Crystal & System & Functional & Remark & Average Born effective charge of Ba along the a axis [e] & bb component of the Born effective charge tensor averaged over Ba sites [e] & Average c-axis Born charge of barium [e] & Average Born effective charge of Sr along the a axis [e] & bb component of the Born effective charge tensor averaged over Sr sites [e] & Average c-axis Born charge of strontium [e] \\
\hline
perovskite cell of 4 SrTiO$_3$ units with 1 of its strontium atoms replaced by barium & (001) film at +3% biaxial strain, space group Pmm2, pseudocubic axes a ≤ b & PBEsol on r²SCAN+rVV10 geometries & not checked against measurements; for one orientation of the dopants; its symmetry isn't settled & 2.79 & 2.79 & 2.68 & 2.62 & 2.62 & 2.53 \\